DFT results

With HSE06 on r2SCAN+rVV10 geometries, we obtain for a freestanding (101)-oriented Hf$_{0.5}$Zr$_{0.5}$O$_{2}$ thin film 8 cation layers thick, cut from the ferroelectric orthorhombic Pca2_1 phase (polar axis c, Hf and Zr in alternate planes, at -1.5% biaxial strain, bare, faces named by its polarization as cut) (remark: not checked against measurements) an E$_{rel}$ of the parent bulk at equal strain (ref. unstrained bulk m-phase, P21/c) of 85.2 meV per cation.